r2SCAN+rVV10 gives Hf(NEt2)4 adsorbed on hydroxylated monoclinic ZrO2(-111), with 4.5 bridging OH per nm² (0.56 intact molecules per nm²) (remark: not checked against measurements; at best metastable, as a reacted form is lower in r2SCAN+rVV10) an adsorption energy (negative if bound) of -1.80 eV.
HSE06-D3//r2SCAN+rVV10 predicts that H adsorbed on Ge(100)-(2×1):Cl, one Cl per dimer atom (adsorbate loading of 0.78 per nm²) (remark: not checked against measurements; distant slab atoms move, so it may depend on the cell's size; a bond of the surface opens) has an adsorption energy (negative if bound) of -1.36 eV and an adsorption energy (against half a free H2 molecule) of 0.91 eV.
optB88-vdW//rev-vdW-DF2 gives AlH3(N(CH3)3) adsorbed on Mo(110) precovered with 10.7 F per nm² (A = 1.12 nm²) (remark: the same calculation in rev-vdW-DF2 missed its lab check on clean surfaces; the layer rearranges into a higher form than its reference, and a lower one may exist; an adsorbed state may be short-lived; it may split as it lands; the layer has a lower arrangement that the search missed) an adsorption energy (negative if bound) of -3.13 eV and a change in adsorption energy from the clean surface (positive if weaker) of 0.29 eV.
HSE06-D3//r2SCAN+rVV10 predicts that clean monoclinic HfO2(-111) substrate after H2 adsorption (0.76 intact molecules per nm²) has an adsorption energy (negative if bound) of -0.21 eV.
ωB97M-V//r2SCAN+rVV10 gives NH3 on the unhydroxylated clean wz-ZnO(10-10) surface (0.75 intact molecules per nm²) an adsorption energy (negative if bound) of -1.41 eV.
HSE06-D3//r2SCAN+rVV10 gives Mo(CO)6 adsorbed on the clean α-MoO3(010) surface (0.77 intact molecules per nm²) (remark: not checked against measurements) an adsorption energy (negative if bound) of -0.48 eV.
r2SCAN+rVV10 gives SiMe4 adsorbed on bare Ir(111) (0.98 intact molecules per nm²) (remark: this method missed its lab check) an adsorption energy (negative if bound) of -0.57 eV.
HSE06-D3//r2SCAN+rVV10 predicts that Pt(MeCp)Me3 adsorbed on bare bixbyite In2O3(111) (0.56 intact molecules per nm²) (remark: not checked against measurements) has an adsorption energy (negative if bound) of -1.32 eV.
optB88-vdW//rev-vdW-DF2 predicts that O2 on Ru(0001) in the presence of preadsorbed EtCp (1.9 ligands/nm²) (A = 1.59 nm²) (remark: the same calculation in rev-vdW-DF2 missed its lab check on clean surfaces; an adsorbed state may be short-lived) has an adsorption energy (negative if bound) of -2.61 eV.
r2SCAN+rVV10 predicts that trimethyl(pyrrolidino)silane adsorbed on Si(100)-(2×1), with one H on each dimer atom (0.85 intact molecules per nm²) (remark: not checked against measurements) has an adsorption energy (negative if bound) of -0.50 eV.
ωB97M-V//r2SCAN+rVV10 predicts that N2H4 adsorbed on bare β-Ga2O3(010) (coverage 0.73 per nm², intact) (remark: the surface is metastable, as it has a lower form) has an adsorption energy (negative if bound) of -3.21 eV.
r2SCAN+rVV10 gives MeSH adsorbed on bare NiSi(010), in the setting Pnma, whose b is the shortest axis (0.89 intact molecules per nm²) (remark: not checked against measurements; the thin slab distorts; the surface is metastable, as it has a lower form; at best metastable, as a reacted form is lower in r2SCAN+rVV10) an adsorption energy (negative if bound) of -1.11 eV.
RPBE-D3//r2SCAN+rVV10 predicts that TaCl5 adsorbate on 4H-SiC(0001) with a complete Si–OH termination layer (1.02 intact molecules per nm²) (remark: not checked against measurements; an idealized termination) has an adsorption energy (negative if bound) of -0.43 eV.
rev-vdW-DF2 predicts that SiCl3CH3* on Ni(111) (remark: this method missed its lab check) has an adsorption energy (negative if bound) of -0.48 eV and a formation energy (against CH4(g), SiH4(g), HCl(g) and H2(g)) of -2.86 eV.
r2SCAN+rVV10 gives atomic Br adsorbed on fluorinated α-Al2O3(0001), with 15.3 bridging F per nm² (coverage 0.73 per nm²) (remark: not checked against measurements) an adsorption energy (negative if bound) of -0.16 eV and an adsorption energy (against half a free Br2 molecule) of 1.01 eV.
rev-vdW-DF2//r2SCAN+rVV10 gives butanal adsorbed on hydroxylated anatase TiO2(001), with 4.7 terminal OH per nm² (0.78 intact molecules per nm²) (remark: not checked against measurements; the real surface's reconstruction is left out; at best metastable, as a reacted form is lower in r2SCAN+rVV10; a bond of the surface opens) an adsorption energy (negative if bound) of -0.64 eV.